{"compound": "MgHfN2", "space_group": "I-42d", "method": "DFT-PBEsol", "calculated smallest valence-to-conduction band gap at the same k-point [eV]": 2.523}
{"compound": "cubic BaCl2", "space_group": "Fm-3m", "method": "HSE06@PBE", "calculated smallest valence-to-conduction band gap at the same k-point [eV]": 6.929}